DFT results

According to LAK, LuAuIn [P-62m, #189] (DFT-r2SCAN optimised crystal structure) has a Sharvin conductance per unit area through the (0001) plane of 0.498 ×10¹⁵ S/m², a Sharvin conductance per unit area through the (10-10) plane of 0.145 ×10¹⁵ S/m², a Sharvin conductance per unit area through the (11-20) plane of 0.141 ×10¹⁵ S/m² and a Sharvin conductance per unit area through the (10-11) plane of 0.458 ×10¹⁵ S/m².